First-principles data

Ba2TbNbO6 (I4/m) was studied in r²SCAN0, where its ΔEf equals -3.42 eV atom⁻¹. CaSi₂B₂O₈ (Pnma) was studied in DFT-PBEsol, where its ΔEf equals -2.85 eV atom⁻¹. In experiments on GaBr3 (phase not stated), the formation enthalpy is -92.4 kcal/mol, or -1 eV/atom (298 K). Within r²SCAN+D3, GaBr3 (P21/c) is found to have a ΔEf of -0.92 eV atom⁻¹. Within revTPSS, C14 Laves phase Cr₂Ti is found to have a ΔEf of -0.06 eV atom⁻¹.